- Al3Gd3Ge2Os (#189): r2SCAN volume 20.2 Å³/atom
- AgCaI4Li (#74): r2SCAN+rVV10 volume 34.7 Å³/atom
- C14H12N2O3 (P-1): r2SCAN+rVV10 volume 8.8 Å³/atom
- CaCl4Sn (#12): r2SCAN+rVV10 volume 28.6 Å³/atom